Computed values

Ta3Be2B4 in C2/m, #12 was studied in r2SCAN, where its mean interband ε2 from 800 to 2500 nm equals 18.